* an O vacancy holding one H in amorphous Ga-Sn-Zn oxide (Ga:Sn:Zn = 1:2:4), charge 0, with H bonded to Zn at 1.62 Å, Ga at 1.65 Å, and 2.61 Å from the nearest O: r2SCAN meta-GGA (remark: a learned potential made the glass) Bader charge of H -0.46 e